| formula | system | method | remark | quadrupole coupling C_Q of ¹⁷O [MHz] |
|---|---|---|---|---|
| amorphous InGaZnO4 cooled from the melt at 270 K/ps | O atom (bonded to 3 In; 3.04 Å from the defect) at an O vacancy holding one H (charge -1; as H on metal; the missing O was bonded to 2 In and 1 Ga; nearest metals In at 1.8 Å, Ga at 2.1 Å, In at 2.4 Å, In at 3.5 Å and Ga at 3.5 Å) | LAK on r²SCAN geometries | such values missed their lab check; a learned potential made the glass; it may ionize in a larger cell; metals trap two of the electrons, and in HSE06 such forms are almost never as stable as charge +1 | 4.32 |